DFT results

orthorhombic CsEuScF7 (cesium europium scandium fluoride) (space group #63); DFT-PBEsol; Hubbard-I promotion energy of an f electron into empty conduction states: 9.2 eV
trigonal Cs3Eu2F9 (cesium europium fluoride) (space group #164); DFT-PBEsol; Hubbard-I promotion energy of an f electron into empty conduction states: 8.8 eV